Formula  Space group  Case  Method  Remark  Result
4H-SiC  P6<sub>3</sub>mc  palladium-for-silicon substitution, 4H polytype, charge -2, spin 1, on the hexagonal site of Si, about C3v symmetry, nucleus: Pd with 4 C at 2.09 to 2.14 Å, part of the defect and with the most spin  DD-PBE0 on HSE06 geometries  transition-metal guests' couplings missed their lab check; the ground state is unsure; the orbital term is left out, and may be large  anisotropic hyperfine parameter b for ¹⁰⁵Pd (A∥ = a + 2b) 15.6 MHz
gaseous CoCl2(thf)⁺  -  quintet, cation of: dichloro(tetrahydrofuran)cobalt  ωB97M-V//ωB97X-D3(BJ)  the triplet is spin-contaminated, so the true gap may differ much  quintet-to-triplet electronic energy change 0.55 eV
bare Si(111), with adatoms and rest atoms (2×2)  -  reacted acetic acid (inserted into a surface Si-Si bond), coverage 0.65 per nm²  r²SCAN on r²SCAN+rVV10 geometries  the real surface's full reconstruction is left out; other products may be lower  ΔE<sub>vac</sub> (adsorbate-covered minus adsorbate-free surface) 0.05 eV
W substituting for Al at the Σ5 (210)[001] symmetric tilt grain boundary in CsCl-type RuAl  -  one solute atom per 1.19 nm²  r²SCAN  not checked against measurements  minimum segregation energy over all sites, relative to a substitutional site in bulk RuAl (negative if bound) 0.17 eV
ZnO (wurtzite), Y content 12.5% of cation sites, compensating cation vacancies 6.25% of cation sites  -  fully relaxed Zn<sub>39</sub>Y<sub>6</sub>O<sub>48</sub> supercell, one special quasi-random structure  LDA  the same calculation in r2SCAN+rVV10 missed its lab check  ion-clamped dielectric constant perpendicular to c 4.62; electronic dielectric constant along [0001] 4.71
amorphous In-Ga oxide (In:Ga = 1:5)  -  defect-free, quenched sample 3  r²SCAN ΔSCF  such values missed their lab check; a learned potential made the glass  change in the site-averaged binding-energy spacing ΔE<sub>B</sub>(O 1s − In 3d) on going from crystalline In<sub>2</sub>O<sub>3</sub> to the sample 0.42 eV; shift in the mean binding-energy separation (O 1s minus Ga 2p) with respect to crystalline β-Ga<sub>2</sub>O<sub>3</sub> -0.10 eV
vapor-phase conversion of Pt(CH<sub>3</sub>)<sub>2</sub>F<sub>4</sub> and Al(CH<sub>3</sub>)<sub>3</sub> into Pt(CH<sub>3</sub>)<sub>3</sub>F<sub>3</sub> and Al(CH<sub>3</sub>)<sub>2</sub>F by exchange of ligands  -  -  ωB97X-D3(BJ)  -  length of the reacting Pt–F bond in the first reactant 1.96 Å; MBO of the reacting Pt–F bond in reactant 1 0.65; Hirshfeld charge of Pt in the first reactant 0.77 e; reacting Al-C bond distance in reactant 2 1.96 Å; Al-C Mayer BO (reacting bond, reactant 2) 1.05; Hirshfeld atomic charge q(Al) in the second reactant 0.59 e
added nitrogen atom in amorphous Ir<sub>45</sub>Ta<sub>55</sub>  -  in one cell, at the highest saddle of the easiest endless path, with nearby atoms Ta 1.98, Ir 2.05, Ta 2.12, Ta 2.37 Å away  r²SCAN  a learned potential made the glass  Bader effective charge of N -1.49 e; est. partial vol. of N 5.7 Å^3; Δr<sub>max</sub> over all host atoms (found for Ir) 0.85 Å
interstitial H in amorphous In2O3 (in cells of 150 atoms)  -  Fermi energy at E<sub>C</sub>, chemical potential set by ½H<sub>2</sub>  HISS  a learned potential made the glass; not checked against measurements; some of its traps are shallow in r2SCAN, and may ionise in a larger cell  std. dev. of formation energy over sites, q = -1 0.70 eV
monoclinic ZrO<sub>2</sub>  -  niobium–silicon complex (Nb<sub>Zr</sub>–Si<sub>Zr</sub>), charge -1, spin 1, about C1 symmetry, nucleus: Zr with 7 O at 2.07 to 2.26 Å, 3.45 Å from the atom with the most spin  HSE  not checked against measurements  ⁹¹Zr nuclear quadrupole coupling constant (NQCC) -19.3 MHz; asymmetry parameter η 0.48
amorphous SiOCN with 11% H and one added Y atom  -  q = +1, cell-to-cell mean  r²SCAN  the glass is a bond-switching model  Bader atomic charge of Y at the migration starting point 2.24 e; total magnetic moment in the initial state of migration 0.0 Bohr magnetons; nearest-neighbor distance of Y in the initial state of migration 2.04 Å; host strain energy at the start of the migration path 7.58 eV
wurtzite ZnO with Ca on 25% of the cation sites  -  (0001) film at -2% biaxial strain, one quasi-random Zn36Ca12O48 cell  LDA  not checked against measurements  longitudinal bulk acoustic wave velocity along the c axis, open circuit 6.30 km/s